{"compound": "Os₃Sr–a-ZrO₂ interface", "method": "r2SCAN", "remark": "a learned potential made the glass", "Φm of the separated electrode [eV]": 2.63, "rigid work of separation [J m⁻²]": 2.40}
{"compound": "Fe₃Ti–a-ZrO₂ interface", "method": "r2SCAN", "remark": "a learned potential made the glass", "Φm of the separated electrode [eV]": 3.75, "rigid work of separation [J m⁻²]": 3.08}
{"compound": "Cu–a-ZrO₂ interface", "method": "r2SCAN", "remark": "a learned potential made the glass", "Φm of the separated electrode [eV]": 4.33, "rigid work of separation [J m⁻²]": 1.18}
{"compound": "Ni₃Ta–a-HfO₂ interface", "method": "r2SCAN", "remark": "a learned potential made the glass", "Φm of the separated electrode [eV]": 4.33, "rigid work of separation [J m⁻²]": 2.40}
{"compound": "Sr₃Ta–a-HfO₂ interface", "method": "r2SCAN", "remark": "a learned potential made the glass", "Φm of the separated electrode [eV]": 2.64}
{"compound": "Au₃Sn–a-Al₂O₃ interface", "method": "r2SCAN", "remark": "a learned potential made the glass", "Φm of the separated electrode [eV]": 4.58, "rigid work of separation [J m⁻²]": 0.625}
{"compound": "AlBe–a-HfO₂ interface", "method": "r2SCAN", "remark": "a learned potential made the glass", "Φm of the separated electrode [eV]": 4.11, "rigid work of separation [J m⁻²]": 2.79}
{"compound": "In3Ga on amorphous ZrO2", "method": "r2SCAN", "remark": "a learned potential made the glass", "Φm of the separated electrode [eV]": 3.93, "rigid work of separation [J m⁻²]": 0.450}
{"compound": "Ni₃Al–a-Al₂O₃ interface", "method": "r2SCAN", "remark": "a learned potential made the glass", "Φm of the separated electrode [eV]": 4.38, "rigid work of separation [J m⁻²]": 1.53}
{"compound": "TcW–a-Al₂O₃ interface", "method": "r2SCAN", "remark": "a learned potential made the glass", "Φm of the separated electrode [eV]": 4.21, "rigid work of separation [J m⁻²]": 2.17}
{"compound": "IrSc–a-ZrO₂ interface", "method": "r2SCAN", "remark": "a learned potential made the glass", "Φm of the separated electrode [eV]": 3.21, "rigid work of separation [J m⁻²]": 3.81}
{"compound": "Hf3Pb on amorphous ZrO2", "method": "r2SCAN", "remark": "a learned potential made the glass", "Φm of the separated electrode [eV]": 3.55, "rigid work of separation [J m⁻²]": 2.86}
{"compound": "CuTa–a-ZrO₂ interface", "method": "r2SCAN", "remark": "a learned potential made the glass", "Φm of the separated electrode [eV]": 4.13, "rigid work of separation [J m⁻²]": 2.01}
{"compound": "HfTi–a-Al₂O₃ interface", "method": "r2SCAN", "remark": "a learned potential made the glass", "Φm of the separated electrode [eV]": 3.53, "rigid work of separation [J m⁻²]": 4.09}
{"compound": "Ta–a-HfO₂ interface", "method": "r2SCAN", "remark": "a learned potential made the glass", "Φm of the separated electrode [eV]": 4.00, "rigid work of separation [J m⁻²]": 3.40}
{"compound": "ScZr–a-Al₂O₃ interface", "method": "r2SCAN", "remark": "a learned potential made the glass", "Φm of the separated electrode [eV]": 3.13, "rigid work of separation [J m⁻²]": 4.02}
{"compound": "Re3Pb on amorphous ZrO2", "method": "r2SCAN", "remark": "a learned potential made the glass", "Φm of the separated electrode [eV]": 4.21, "rigid work of separation [J m⁻²]": 0.326}
{"compound": "AlLa–a-HfO₂ interface", "method": "r2SCAN", "remark": "a learned potential made the glass", "Φm of the separated electrode [eV]": 2.65, "rigid work of separation [J m⁻²]": 2.73}
{"compound": "CrPb–a-Al₂O₃ interface", "method": "r2SCAN", "remark": "a learned potential made the glass", "Φm of the separated electrode [eV]": 4.00, "rigid work of separation [J m⁻²]": 0.310}
{"compound": "Al₃Be–a-HfO₂ interface", "method": "r2SCAN", "remark": "a learned potential made the glass", "Φm of the separated electrode [eV]": 4.13, "rigid work of separation [J m⁻²]": 2.25}
{"compound": "La₃Ir–a-HfO₂ interface", "method": "r2SCAN", "remark": "a learned potential made the glass", "Φm of the separated electrode [eV]": 2.66}
{"compound": "W₃Sb–a-ZrO₂ interface", "method": "r2SCAN", "remark": "a learned potential made the glass", "Φm of the separated electrode [eV]": 4.38, "rigid work of separation [J m⁻²]": 0.589}
{"compound": "Nb₃Ti–a-ZrO₂ interface", "method": "r2SCAN", "remark": "a learned potential made the glass", "Φm of the separated electrode [eV]": 3.80, "rigid work of separation [J m⁻²]": 3.60}
{"compound": "Ta3Ru on amorphous HfO2", "method": "r2SCAN", "remark": "a learned potential made the glass", "Φm of the separated electrode [eV]": 4.11, "rigid work of separation [J m⁻²]": 3.15}